Relaxed structures from a DFT study of the gas-phase oxidative addition Rh(CH2CHCH2)(CO) + GeH4 → RhH(CH2CHCH2)(GeH3)(CO)

They can include metastable forms and fragments. Learned potentials proposed many of the starting structures.

A free molecule (4 C, 1 Ge, 9 H, 1 O and 1 Rh atoms, singlet), relaxed in ωB97X-D3(BJ):
16
pbc="F F F"
Rh 0.401 -0.053 0.569
C 0.243 -1.136 -1.283
H 1.097 -1.816 -1.152
H 0.177 -0.662 -2.266
C -0.943 -1.363 -0.542
H -1.877 -0.902 -0.887
C -0.859 -1.821 0.787
H -0.06 -2.524 1.062
H -1.752 -1.853 1.414
C 0.314 0.705 2.301
O 0.246 1.207 3.323
Ge 0.424 2.003 -0.663
H 1.325 2.153 -1.903
H 0.617 3.25 0.218
H -1.038 1.98 -1.169
H 1.684 0.832 0.19
